Calculated properties

Within BEEF-vdW + harmonic transition-state theory on rescaled rev-vdW-DF2 geometries and vibrations, N diffusion toward the bulk at the Si-terminated TaSi<sub>2</sub>(10-12) surface (initial state: most stable surface site, final state: most stable subsurface site down to 2.15 Å, moving atom: the most weakly adsorbed of 5 N per cell (4.9 nm⁻²), others remain adsorbed) (remark: not checked against measurements) is found to have a base-10 logarithm of the rate constant in s⁻¹ at 200 °C of 3.1, a base-10 logarithm of the rate constant in s⁻¹ at 300 °C of 4.9 and a base-10 logarithm of the rate constant in s⁻¹ at 400 °C of 6.1.
Within r2SCAN+rVV10 + harmonic transition-state theory on rescaled rev-vdW-DF2 geometries and vibrations, outward H diffusion at ZrSi<sub>2</sub>(021) (Si-terminated) (axes c < a < b, 1.6 H atoms/nm², from its most stable site up to 2.58 Å deep to that on the surface, no tunneling) (remark: not checked against measurements; almost no barrier, so only a formal rate) is found to have a base-10 logarithm of the rate constant in s⁻¹ at 200 °C of 12.9, a base-10 logarithm of the rate constant in s⁻¹ at 300 °C of 12.9 and a base-10 logarithm of the rate constant in s⁻¹ at 400 °C of 12.9.
Within transition-state theory on r2SCAN+rVV10, the reaction Si-O + HBr → Si-Br + H-O of one molecule with one Si-O bond in fluorosilicate glass (SiOF) with 7% F (modelled as Si36F8O68) (at one 1.63 Å bond picked for a low product, with the attacked Si bonded to 4 O, and the leaving O to 2 Si at an angle of 128° to the bond) (remark: not checked against measurements; the glass is a bond-switching model; may be several orders of magnitude too high; the highest of 2 saddles; no tunnelling or back reaction) is found to have a log₁₀ k (k in s⁻¹, from the reactant complex, 25 °C) of -26.2 and a log10 of the rate in s⁻¹, normalized per bond, at the equilibrium gas loading for 1 bar and 25 °C of -36.4.
The reaction Si-OH + CH3OH → Si-OCH3 + H2O of one molecule with one Si-OH bond in non-crystalline SiO<sub>2</sub> with 1 mol of OH per 6 mol of Si (simulation cell Si<sub>36</sub>O<sub>75</sub>H<sub>6</sub>) (at a representative 1.61 Å Si–O bond, with the attacked Si coordinated by 4 O, and the leaving O by 1 H and 1 Si at 127° to that bond) was studied in transition-state theory on r2SCAN+rVV10 (remark: not checked against measurements; the glass is a bond-switching model; may be several orders of magnitude too high; the highest of 2 saddles; a higher saddle may lie on the way; no tunnelling or back reaction), where its log₁₀ k (k in s⁻¹, from the reactant complex, 25 °C) equals -13.5 and its log10 of the rate in s⁻¹, normalized per bond, at the equilibrium gas loading for 1 bar and 25 °C equals -13.7.
inward hopping of B at the W (100) facet (1.2 × 10¹⁴ B atoms/cm², migration from the most favorable site no deeper than 2.15 Å to the most favorable one 2.15–4.3 Å deep) was studied in RPBE + harmonic transition-state theory on rescaled rev-vdW-DF2 geometries and vibrations (remark: not checked against measurements; a host atom moved far off its site; a lower route may have been missed), where its base-10 logarithm of the rate constant in s⁻¹ at 200 °C equals -21.8, its base-10 logarithm of the rate constant in s⁻¹ at 300 °C equals -15.7 and its base-10 logarithm of the rate constant in s⁻¹ at 400 °C equals -11.5.
Within RPBE + harmonic transition-state theory on rescaled rev-vdW-DF2 geometries and vibrations, near-surface diffusion of F away from the bulk in Ni/Si-terminated NiSi(010) (cell axes with b < a < c, weakest-bound atom of 5.2 F/nm² adsorbed (3 per cell), the other adatoms kept on the surface, from the most stable site 2.15–4.3 Å below the surface to the most stable site within the top 2.15 Å) (remark: not checked against measurements; a whole plane shifted sideways, so it may depend on the slab's size) is found to have a base-10 logarithm of the rate constant in s⁻¹ at 200 °C of 4.6, a base-10 logarithm of the rate constant in s⁻¹ at 300 °C of 6.0 and a base-10 logarithm of the rate constant in s⁻¹ at 400 °C of 7.1.
The reaction Zr-O + NH3 → Zr-NH2 + H-O of one molecule with one Zr-O bond in a-Zr<sub>2</sub>Al<sub>2</sub>O<sub>7</sub> (reaction at one typical 2.17 Å bond, where the attacked Zr has 7 O ligands and the departing O binds 1 Al and 2 Zr at 97° and 107° to that bond) was studied in transition-state theory on r2SCAN+rVV10 (remark: not checked against measurements; a learned potential made the glass; other bonds change too; the search is unsure in glasses with a metal; includes the molecule's move from another atom, where it may react more easily; rough, as the saddle's unstable mode wasn't resolved; the attacked bond doesn't fully break; no tunnelling or back reaction), where its log₁₀ k (k in s⁻¹, from the reactant complex, 400 °C) equals -2.4 and its log₁₀ k (k in s⁻¹, from the reactant complex, 900 °C) equals 4.1.
Within rev-vdW-DF2 + harmonic transition-state theory, near-surface diffusion of N away from the bulk in Si/Ti-terminated TiSi(210) (axes b < c < a, 1.0 N atoms/nm², from its most stable site up to 2.15 Å deep to that on the surface) (remark: not checked against measurements; a lower route may have been missed) is found to have a base-10 logarithm of the rate constant in s⁻¹ at 200 °C of 6.0, a base-10 logarithm of the rate constant in s⁻¹ at 300 °C of 7.2 and a base-10 logarithm of the rate constant in s⁻¹ at 400 °C of 8.1.
B diffusion toward the bulk at the Sc-terminated ScSi(010) surface (setting with b > a > c, 1.7 B per nm², inward path from the most stable surface site to the most stable site up to 2.15 Å deep) was studied in rev-vdW-DF2 + harmonic transition-state theory (remark: not checked against measurements), where its base-10 logarithm of the rate constant in s⁻¹ at 200 °C equals 6.5, its base-10 logarithm of the rate constant in s⁻¹ at 300 °C equals 7.5 and its base-10 logarithm of the rate constant in s⁻¹ at 400 °C equals 8.2.
Within r2SCAN+rVV10 + harmonic transition-state theory on rescaled rev-vdW-DF2 geometries and vibrations, outward C diffusion at Al<sub>3</sub>Ti(110) (Al-terminated) (carbon at 1.4 atoms per nm², moving from its lowest energy minimum at depths of 2.15 to 5 Å to its lowest at depths up to 2.15 Å) (remark: not checked against measurements; a whole plane shifted sideways, so it may depend on the slab's size) is found to have a base-10 logarithm of the rate constant in s⁻¹ at 200 °C of -7.7, a base-10 logarithm of the rate constant in s⁻¹ at 300 °C of -4.0 and a base-10 logarithm of the rate constant in s⁻¹ at 400 °C of -1.5.
Within RPBE + harmonic transition-state theory on rescaled rev-vdW-DF2 geometries and vibrations, diffusion of subsurface O toward the Ru(10-11) surface (least strongly bound atom of the O adlayer (4.5 nm⁻², 3 per cell), from its lowest-energy site within 2.15 Å below the surface to its lowest-energy adsorption site, other adatoms remaining on the surface) (remark: not checked against measurements) is found to have a base-10 logarithm of the rate constant in s⁻¹ at 200 °C of 10.1, a base-10 logarithm of the rate constant in s⁻¹ at 300 °C of 10.6 and a base-10 logarithm of the rate constant in s⁻¹ at 400 °C of 11.0.
Within rev-vdW-DF2 + harmonic transition-state theory, outward diffusion of C at the Si-terminated C49-TiSi2(021) surface (axes a < c < b, 1.2 C atoms/nm², from its most stable site up to 2.37 Å deep to that on the surface) (remark: not checked against measurements; the real surface would probably be partly covered by its own adatoms) is found to have a base-10 logarithm of the rate constant in s⁻¹ at 200 °C of 6.2, a base-10 logarithm of the rate constant in s⁻¹ at 300 °C of 7.4 and a base-10 logarithm of the rate constant in s⁻¹ at 400 °C of 8.3.
Within transition-state theory on r2SCAN+rVV10, the reaction Ge-S + NH3 → Ge-NH2 + H-S of one molecule with one Ge-S bond in a-GeS<sub>2</sub> (at one Ge–S–Ge linkage of 89°, 2.42 Å breaking bond selected for a low-energy final state, target Ge bonded to 2 S, leaving S to 2 Ge) (remark: not checked against measurements; a learned potential made the glass; may be several orders of magnitude too high; the highest of 2 saddles; no tunnelling or back reaction) is found to have a log₁₀ k (k in s⁻¹, from the reactant complex, 25 °C) of 0.3.
The reaction Si-O + HF → Si-F + H-O of one molecule with one Si-O bond in a-La<sub>2</sub>Si<sub>2</sub>O<sub>7</sub> (one bond chosen as representative, 1.66 Å long, coordination 4 O at the attacked Si and 2 Si at the leaving O, angle at that O 118°) was studied in transition-state theory on r2SCAN+rVV10 (remark: not checked against measurements; a learned potential made the glass; other bonds change too; may be several orders of magnitude too high; the search is unsure in glasses with a metal; the highest of 2 saddles; includes the molecule's move from another atom, where it may react more easily; rough, as the saddle's unstable mode wasn't resolved; the attacked bond doesn't fully break; no tunnelling or back reaction), where its log₁₀ k (k in s⁻¹, from the reactant complex, 25 °C) equals 3.7.
The reaction Si-H + H2 → Si-H + H2 of one molecule with one Si-H bond in hydrogenated amorphous silicon carbonitride (a-SiCN:H, 21 at.% H, Si<sub>46</sub>N<sub>32</sub>C<sub>26</sub>H<sub>28</sub> cell) (cleavage of one typical 1.46 Å bond between the attacked Si (bonded to 1 H, 3 N) and H (bonded to 1 Si)) was studied in transition-state theory on r2SCAN+rVV10 (remark: not checked against measurements; the glass is a bond-switching model; other bonds change too; this glass's gap and easiest reactions may be those of defects; may be several orders of magnitude too high; no tunnelling or back reaction), where its log₁₀ k (k in s⁻¹, from the reactant complex, 25 °C) equals -27.2 and its log10 of the rate in s⁻¹, normalized per bond, at the equilibrium gas loading for 1 bar and 25 °C equals -35.5.
Within rev-vdW-DF2 + harmonic transition-state theory, near-surface diffusion of S away from the bulk in Si/Ti-terminated Ti<sub>5</sub>Si<sub>3</sub>(0001) (S coverage 2.1 nm⁻², lowest-energy subsurface site (depth ≤ 2.15 Å) → lowest-energy adsorption site) (remark: not checked against measurements) is found to have a base-10 logarithm of the rate constant in s⁻¹ at 200 °C of -16.4, a base-10 logarithm of the rate constant in s⁻¹ at 300 °C of -11.3 and a base-10 logarithm of the rate constant in s⁻¹ at 400 °C of -7.7.